RPBE//r2SCAN+rVV10 predicts that the etch step (*O)3Zr(OH) + HF(g) + H2O(g) → (*O)3ZrF + H2O(g) + H2O(g) (HF replacing OH, with H2O as the proton's relay; Zr in place of the reacting Si atom) on α-cristobalite SiO2(101) with 4.9 single silanols per nm² (1.63 nm² cell) (remark: r2SCAN+rVV10 missed its lab check on barriers; a barrierless path may exist; a higher saddle may lie on the way; the saddle covers only a later part of the step; the saddle covers only part of the step; the saddle may be that of another motion) has a reverse barrier from the adsorbed products of 0.11 eV.
LC-ωPBE predicts that a N3≡Ga• dangling bond near the SiO2/GaN polar-face interfaces (0.7 Å into the GaN from interface 1, the Ga face, (0001), of GaN against SiO2, total charge 0, reaction: Ga• + H2 → Ga-H + H) (remark: one path at one site in one model; the released atom ends up bonded, not free; more than one step, with one saddle converged; not checked against measurements) has a backward barrier of 0.69 eV.
HSE06-D3(BJ)//r2SCAN+rVV10 gives the etch step (*Si)GeCl3 + HCl(g) → *SiH + GeCl4(g) (HCl breaking the last Ge-Si back bond; once the site has reacted with 2 Cl2) on Si0.5Ge0.5(100)-(2×1) with one Cl per dimer atom (one Ge at the site coordinated before the step to Cl at 2.17, 2.17 and 2.17 Å and Si at 2.52 Å, 1.22 nm² simulation cell) (remark: r2SCAN+rVV10 missed its lab check on barriers; a barrierless path may exist; a higher saddle may lie on the way; includes the strain of a crowded layer; one random arrangement of the alloy; the saddle covers only a later part of the step; the saddle covers only part of the step) a reverse barrier from the adsorbed products of 2.61 eV.
DFT (r2SCAN) predicts that a dangling-bond center Ga2Al≡As• near the interface between Al2O3 and an As-terminated GaAs(001) substrate (1.0 Å into the GaAs from interface 2, the lower As-terminated (001) face of GaAs against Al2O3, total charge 0, reaction: As-H → bare As + H in a nearby bond) (remark: one path at one site in one model; the bonds that change differ from those named; the products have a lower arrangement; not checked against measurements) has a backward barrier of 0.47 eV and an energy difference between final and initial states, E_f − Ei of 1.12 eV.
RPBE//r2SCAN+rVV10 predicts that the reaction P (second layer) + Si (top layer) → P (top layer) + Si (second layer) (direct exchange between the top two layers; the two bonded atoms swap places directly, with no adatom or vacancy to help) on bare silicon (001) wafer surface, 2×1 reconstructed (surface supercell of 2.36 nm²) (remark: not checked against measurements; a bare dimer is flat rather than buckled in some state; a structure isn't fully relaxed; its electronic state is in doubt) has a reverse activation barrier Ea(rev) of 1.69 eV.
DFT (r2SCAN) predicts that a regular O atom near the interface of amorphous Al2O3 on amorphous In3GaZn2O8 (3.9 Å into the amorphous In3GaZn2O8 from interface 1, total charge +1, reaction: O-H → H on another O, sought towards the channel's middle) (remark: one path at one site in one model; may include a change elsewhere in the stack; the products have a lower arrangement; not checked against measurements) has a backward barrier of 0.30 eV and an energy difference between final and initial states, E_f − Ei of 0.62 eV.
HISS gives regular Si–Si pair bond in the near-interface region of SiO2 on Si(001) (0.2 Å into the amorphous SiO2 from interface 2, total charge 0, reaction: Si-Si + HCl → Si-Cl + H-Si) (remark: one path at one site in one model; an end point may not be fully relaxed; more than one step, with one saddle converged; the path dips below its end; not checked against measurements) a backward barrier of 1.03 eV.
r2SCAN+rVV10 gives the reaction Hf(NMe2)3* → Hf(NMe2)2* + NMe2* (further dissociation; following Hf(NMe2)4 → Hf(NMe2)3* + NMe2*; the grafted Hf is bonded to one N of the surface) on TiN(100) clean surface (surface supercell of 1.16 nm²) (remark: not checked against measurements; its electronic state is in doubt; other bonds change too) a reverse activation barrier Ea(rev) of 1.07 eV.
r2SCAN+rVV10 gives a Si dangling bond (backed by two N and one O) near the interface of Si2N2O on Si(001) (3.4 Å into the amorphous Si2N2O from interface 2, total charge 0, reaction: Si-H + HF → Si-F + H2) (remark: one path at one site in one model; not checked against measurements) a backward barrier of 2.18 eV.
LC-ωPBE gives a near-interface Si dangling bond with three Si back-bonds at HfO2/Si(001) (0.7 Å into the Si from interface 2, the lower (001) face of Si against HfO2, total charge 0, reaction: Si• + HCl → Si-Cl + H) (remark: one path at one site in one model; the bonds that change differ from those named; the released atom ends up bonded, not free; an end point may not be fully relaxed; the products have a lower arrangement; not checked against measurements) a backward barrier of 1.29 eV and an energy difference between final and initial states, E_f − Ei of -1.06 eV.
ωB97M-V//r2SCAN+rVV10 gives the reaction CH3* + H* → CH2* + H2(g) (elimination from an adsorbed fragment; the group's H leaves with the other site's H) at two bonded surface atoms (Ga-CH3 and N-H) on otherwise clean GaN(10-10) surface (surface supercell of 1.32 nm²) (remark: not checked against measurements; other bonds change too) a reverse barrier from the adsorbed products of 2.24 eV.
RPBE//r2SCAN+rVV10 predicts that the etch step COF2(g) → COF (on 1 Mg and 1 O) + F (on 2 Mg) (COF2 breaking its C-F bond) on pristine MgO(100) (in-plane cell area of 1.41 nm²) (remark: not checked against measurements; a lower path may exist; the path starts from an adduct; the product is barely a minimum; the saddle covers only a later part of the step; the saddle covers only part of the step; the saddle may be that of another motion) has a backward barrier of 0.02 eV.
r2SCAN+rVV10 predicts that the etch step *AlF3 + HCl(g) → *AlF3-Cl + H (on 1 O) (HCl splitting its H-Cl bond) on fluorinated α-Al2O3(1-102), with 8.2 terminal F and 8.2 bridging F per nm² (in-plane cell area of 1.22 nm²) (remark: not checked against measurements; a higher saddle may lie on the way; a lower path may exist; a surface atom is also pulled from its site; other bonds change too; the product isn't quite the equation's; the saddle covers only a later part of the step; the saddle covers only part of the step; the surface is metastable, as it has a lower form) has a backward barrier of 3.13 eV.
hybrid DFT (HSE06) gives host-network oxygen near the interface of a-InGaZn4O7 covered by a-HfO2 (6.7 Å into the amorphous InGaZn4O7 from interface 1, total charge +1, reaction: O-H → H on another O, sought towards the channel's middle) (remark: one path at one site in one model; not checked against measurements) a backward barrier of 0.23 eV.
r2SCAN+rVV10 predicts that ordinary Zn–O bond in the vicinity of the interface of amorphous Al2O3 on amorphous InGaZn4O7 (0.2 Å into the amorphous Al2O3 from interface 1, total charge 0, reaction: among the atoms of Zn-O + HF, a step that breaks Zn-O, O-H, O-Al, Al-O, Al-O, Al-O, Al-O and F-H and forms Ga-O, O-Al, O-Al, O-Al, Al-O, Al-F, Al-O, Al-O, Al-O, Al-F, Al-O and O-H) (remark: one path at one site in one model; a more direct path may be much lower; an end point may not be fully relaxed; more than one step, with one saddle converged; the products have a lower arrangement; not checked against measurements) has a backward barrier of 0.74 eV.
rev-vdW-DF2//r2SCAN+rVV10 predicts that the etch step *OH + *OH → *O + H2O(g) (H2O forming from OH and a neighbouring OH; once the site has reacted with 2 HBr) on clean m-HfO2(001) (cell area 1.06 nm²) (remark: not checked against measurements; the initial surface may have a lower form; the product is barely a minimum; the surface is metastable, as it has a lower form) has a reverse barrier from the adsorbed products of 0.01 eV.
DFT (r2SCAN) predicts that vacant O site near the boundary between non-crystalline HfO2 and non-crystalline In3GaZn2O8 (0.1 Å into the amorphous HfO2 from interface 1, total charge +2, reaction: H in the O vacancy + H on a nearby anion → the vacancy + H2) (remark: one path at one site in one model; the products have a lower arrangement; not checked against measurements) has a backward barrier of 0.23 eV and an energy difference between final and initial states, E_f − Ei of 0.24 eV.
HISS predicts that a N3≡Si• dangling bond near the Si3N4/Al0.25Ga0.75N polar-face interfaces (5.1 Å into the amorphous Si3N4 from interface 2, the N face, (000-1), of Al0.25Ga0.75N against Si3N4, total charge 0, reaction: Si• + HF → Si-F + H) (remark: one path at one site in one model; a higher saddle may be missing; more than one step, with one saddle converged; not checked against measurements) has a backward barrier of 0.81 eV.
RPBE//r2SCAN+rVV10 gives the reaction AsH2* + H* → AsH* + H2(g) (elimination from an adsorbed fragment; the group's H leaves with the other site's H) at neighbouring atoms of two dimers in one row (Si-AsH2 and Si-H) on hydrogen-passivated (2×1) reconstruction of the silicon (001) surface, outside the reaction site (surface supercell of 2.36 nm²) (remark: not checked against measurements; a spin crossing wasn't calculated; its electronic state is in doubt; the path's product lies well above the lowest; the saddle may be that of another motion) a reverse barrier from the adsorbed products of 0.09 eV.
hybrid DFT (HSE06) predicts that a Si dangling bond (backed by two Si and one O) near the interface of SiO2 on Si0.75Ge0.25(001) strained to Si (0.7 Å into the Si0.75Ge0.25 from interface 2, total charge 0, reaction: Si-H + HF → Si-F + H2) (remark: one path at one site in one model; an end point may not be fully relaxed; the products have a lower arrangement; not checked against measurements) has a backward barrier of 1.50 eV and an energy difference between final and initial states, E_f − Ei of -0.16 eV.
DFT (r2SCAN) gives a near-interface Ge dangling-bond defect backed by one Ge and two Si at SiO2 on relaxed Si0.5Ge0.5(001) (0.5 Å into the Si0.5Ge0.5 from interface 2, total charge 0, reaction: Ge• + H2 → Ge-H + H) (remark: one path at one site in one model; the released atom ends up bonded, not free; the same calculation in HSE06 missed its lab check) a backward barrier of 0.93 eV.
RPBE//r2SCAN+rVV10 gives the etch step (*N)2(*NH)Si(NH2) + HF(g) → (*N)2(*NH)SiF + NH3(g) (HF replacing NH2, with a neighbouring group of the surface as the proton's relay) on β-Si3N4(0001) with a NH2 coverage of 6.0 nm⁻² and a NH coverage of 6.0 nm⁻² (cell area 1.50 nm²) (remark: r2SCAN+rVV10 missed its lab check on barriers; a higher saddle may lie on the way; the saddle covers only a later part of the step; the saddle covers only part of the step) a reverse barrier from the adsorbed products of 2.41 eV.
RPBE//r2SCAN+rVV10 gives the ligand transfer F* + SiCl2(CH3)2 → Cl* + SiFCl(CH3)2, which hands Cl to a top Y atom (originally bonded to 8 F) on YF3(010) (cell area 1.66 nm²) (remark: r2SCAN+rVV10 missed its lab check on barriers; a higher saddle may lie on the way; the saddle covers only a later part of the step; the saddle covers only part of the step) a reverse barrier from the adsorbed products of 0.89 eV.
HSE06-D3(BJ)//r2SCAN+rVV10 gives the etch step *AlCl + HCl(g) → *AlCl-Cl + H (on 1 N) (HCl splitting its H-Cl bond; once the site has reacted with 1 HCl) on pristine AlN(10-10) (in-plane cell area of 0.93 nm²) (remark: not checked against measurements; a barrierless path may exist; a higher saddle may lie on the way; other bonds change too; the product isn't quite the equation's; the saddle covers only a later part of the step; the saddle covers only part of the step) a backward barrier of 0.06 eV.
r2SCAN+rVV10 predicts that a regular Si-O bond near the interface of amorphous SiO2 on amorphous InGaZnO4 (model 2) (2.1 Å into the amorphous SiO2 from interface 1, total charge 0, reaction: Si-O + H2 → Si-H + H-O) (remark: one path at one site in one model; may include a change elsewhere in the stack; not checked against measurements) has a backward barrier of 0.98 eV.
HISS gives host-network oxygen near the interface of a-InGaZnO4 covered by a-Al2O3 (3.9 Å into the amorphous InGaZnO4 from interface 2, total charge +1, reaction: O-H → H on another O, sought towards the channel's middle) (remark: one path at one site in one model; may include a change elsewhere in the stack; the products have a lower arrangement; not checked against measurements) a backward barrier of 0.82 eV.
hybrid DFT (HSE06) gives a Si dangling bond (backed by three Si, a centre of the Pb family) near the interface of interface between Si4O5N2 and Si(001) (0.9 Å into the Si from interface 1, total charge +1, reaction: among the atoms of Si-H + H in a bond of the channel, a step that breaks Si-H and Si-H and forms Si-Si and H-H) (remark: one path at one site in one model; a more direct path may be much lower; the H2 is bound to the site; the end differs between HSE06 and r2SCAN; this method missed its lab check) a backward barrier of 0.16 eV.
HSE06-D3(BJ)//r2SCAN+rVV10 gives the etch step *TiF2 + *O + HF(g) + H2O(g) → *TiF2-F + *O-H + H2O(g) (HF splitting its H-F bond over TiF2 and O, with H2O as the proton's relay) on fluorinated anatase TiO2(101), with 5.2 terminal F and 5.2 bridging F per nm² (cell area 1.16 nm²) (remark: not checked against measurements; a higher saddle may lie on the way; the product is barely a minimum; the saddle covers only a later part of the step; the saddle covers only part of the step) a reverse barrier from the adsorbed products of 0.02 eV.
r2SCAN+rVV10 gives the etch step *Ru + *OH + HBr(g) → *Ru-Br + H2O(g) (HBr turning OH into H2O; once the site has reacted with 1 HBr) on Ru(0001), with a quarter layer of O in hcp hollows (2×2) (cell area 1.01 nm²) (remark: not checked against measurements; a barrierless path may exist; a higher saddle may lie on the way; a lower path may exist; the reference surface relaxed to a lower form; the saddle covers only a later part of the step; the saddle covers only part of the step; the saddle may be that of another motion) a reverse barrier from the adsorbed products of 0.26 eV.
HISS gives an O vacancy near the interface of amorphous ZrO2 on amorphous Al2O3 (1.9 Å into the amorphous Al2O3 from interface 1, total charge +1, reaction: H in the O vacancy → the vacancy + H on a nearby anion) (remark: one path at one site in one model; the products have a lower arrangement; not checked against measurements) a backward barrier of 1.32 eV.
RPBE predicts that a N3≡Ga• dangling bond near the Al2O3/Al0.25Ga0.75N(0001) interface (0.9 Å into the Al0.25Ga0.75N from interface 1, the Ga face, (0001), of Al0.25Ga0.75N against Al2O3, total charge 0, reaction: Ga• + H2O → Ga-OH + H) (remark: one path at one site in one model; the released atom ends up bonded, not free; not checked against measurements) has a backward barrier of 0.36 eV.
rev-vdW-DF2//r2SCAN+rVV10 predicts that the ligand transfer O* + BBr3 → O-BBr2* + Br*, which hands Br to a top In atom (originally bonded to 5 O) on clean In2O3(111), bixbyite (D5_3) structure (cell area 1.78 nm²) (remark: not checked against measurements; a higher saddle may lie on the way; the barrier may be largely the molecule's release from another site; the ligand ends on another atom; the saddle covers only a later part of the step; the saddle covers only part of the step) has a barrier height for the reverse reaction of 0.03 eV.